Computed values

compound & space group & system & method & fraction of the ballistic conductance carried by surface states (more than 75% of their weight within 5 Å of the surface) [%] \\
\hline
MoP & P-6m2 & free-standing 3.02 nm thick (0001) film, 19 atomic layers, both faces Mo-terminated, 300 K, current along [11-20], by projection on atomic spheres & r²SCAN & 15 \\
CoSi$_2$ & #225 & free-standing (111) slab, 3.07 nm thick,, 30-atomic-layer slab, Si-terminated on both sides, unrelaxed spacing of 0.77 Å to the subsurface Co layer, ordered O adlayer (8.2 atoms/nm²) on the top surface, T = 300 K, transport along [10$\bar{1}$], projected onto atomic spheres & r²SCAN & 6 \\